| Compound | Symmetry | Case | Theory | Remark | Result |
|---|---|---|---|---|---|
| Pb$_{3}$NiEu | I4mm, #107 | - | DFT-PBEsol | - | ΔH$_{f}$ -0.25 eV per atom |
| Lu$_{2}$NBi | P4/nmm, #129 | - | rev-vdW-DF2 | - | atomic volume 21.8 Å3/atom |
| TaMo2Si2C5 | P3m1 | - | DFT (LDA) | - | atomic volume 11.8 Å3/atom |
| Os$_{2}$PO$_{5}$ | I4$_{1}$/amd, #141 | -3% axial strain in the [001] direction | DFT-PBEsol | - | atomic volume 11.4 Å3/atom |
| Pb$_{2}$SnHg$_{3}$As$_{3}$Sb$_{3}$ | Cm, #8 | - | PET-MAD-S 1.6 (machine-learned potential) | - | ΔH$_{f}$ 0.07 eV per atom |
| Ru$_{6}$AgPt | P4/mmm, #123 | at the lattice parameters of PtAgCu$_{6}$ | rev-vdW-DF2 | - | theoretical bandgap energy 0.00 eV |
| IrAgCuAl5 | P3m1 | - | DFT-r2SCAN | - | atomic volume 15.6 Å3/atom |
| Ni$_{7}$W | Fm$\bar{3}$m, #225 | +0.8% axial strain in the [111] direction | DFT-r2SCAN | doubtful | max. atomic spin moment m$_{s}$ 0.877 μB |
| CuCsF$_{4}$ | P4/mmm, #123 | - | SCAN | - | D(E) averaged from about 0.2 eV below to about 0.2 eV above E$_{F}$ 0.227 states/eV per atom |
| CoPtPdSi3 | P4mm | at 15 GPa | DFT (LDA) | - | D(E) averaged from about 0.2 eV below to about 0.2 eV above E$_{F}$ 0.471 states/eV per atom |
| Cs$_{6}$OSe$_{2}$ | P$\bar{3}$m1, #164 | under 0.5 GPa | mTASK | - | theoretical bandgap energy 4.73 eV |
| ZnInF6 | R-3 | -1.2% uniaxial strain along [0001] | DFT (LDA) | - | theoretical bandgap energy 0.00 eV |